Simulation summary

formula, space group, system, functional, remark, result
adsorbed TiF4 on bare Ir(111), -, 0.98 intact molecules per nm², r²SCAN+rVV10, -, shortest bond from adsorbate Ti to surface Ir 2.48 Å; shortest bond from adsorbate F to surface Ir 2.12 Å; largest change in Ti-F bond length on adsorption 0.225 Å
clean Ru(0001), -, "ordered monolayer of the thiol C11H24OS (R-SH → RS* + ½ H2, R = 11-hydroxyundecyl), Γ = 4.54 molecules nm⁻², 2/cell", r²SCAN+rVV10 on rev-vdW-DF2 geometries, this kind of calculation missed its lab check; such changes were mostly too negative, change in work function on coating -2.20 eV
CoSi2, Fm-3m, "free-standing 3.1 nm thick (100) film, 23 atomic layers, both faces Si-terminated", RPBE on rescaled r²SCAN geometries, this method missed its lab check on elements' work functions, work function 4.69 eV
isolated slab with 4 metal-atom layers built from bulk P42/nmc ZrO2 in the (001) orientation, -, "indexed to lattice parameters 3.6, 3.6 and 5.2 Å, clean slab with relaxed in-plane lattice vectors, areas of the bulk-truncated slab", r²SCAN+rVV10, "this method missed its lab check; the film left that phase as it relaxed, and what it became depends on the search", "change from the bulk in the spacing between cation layers 1 and 2 (counted from the surface, mean of both faces) -5.1 %; change from the bulk in the spacing between cation layers 2 and 3 (counted from the surface, mean of both faces) 7.0 %"
clean W(110), -, "triethylaluminium adsorbed on a full inhibitor layer of (dimethylamino)trimethylsilane (bound by SiMe3(NMe2) → SiC5H14N* + ½ H2; 2.0 per nm²), 1.48 nm² periodic slab, gas held at 10 Pa", transition-state theory on r²SCAN+rVV10, not checked against measurements; with estimated vibrations, "log10 of the equilibrium fractional coverage by the intact molecule, ignoring reactions (250 °C) -7.8"
α-cristobalite SiO2(101) with 4.9 single silanols per nm², -, "O atom (in C2H8GaHfO3; bonded to H, Hf and Ga) of the adsorbed product of the step Hf-O-H* + GaMe3 → Hf-O-GaMe2* + CH4 (earlier: HfCl4 binds at O-H and loses Cl as HCl, then H2O replaces the grafted group's Cl with OH, releasing HCl (three times)), coverage 0.61 per nm²", r²SCAN on r²SCAN+rVV10 geometries, the product may have lower forms, "Bader charge of O (ground state) -1.31 e; Bader charge of O (with the core hole, counting its charge) -0.78 e; adsorbate's gain of Bader electrons with the core hole (which overstates the charge transfer) 0.15"
arsenic–krypton neutral-atom pair in isolation, -, "zero of energy at infinitely separated atoms, lowest electronic state obtained", scalar-relativistic CCSD(T), not checked against measurements, interaction energy (2 Å apart) 4.172 eV; interaction energy (2.2 Å apart) 2.647 eV; interaction energy (2.4 Å apart) 1.995 eV; interaction energy (2.6 Å apart) 1.151 eV; interaction energy (2.8 Å apart) 0.631 eV; interaction energy (3 Å apart) 0.335 eV
t-phase Hf0.5Zr0.5O2 (space group P42/nmc) with 6.25 cation% Ge, -, "lattice-matched to the polar phase's (111) plane under -1% biaxial strain, own minimum-energy orientation, cation disorder from a single Hf15Zr15Ge2O64 SQS", r²SCAN+rVV10, "not checked against measurements; the tetragonal cell is distorted, and is tetragonal only on average", mean optical permittivity 4.82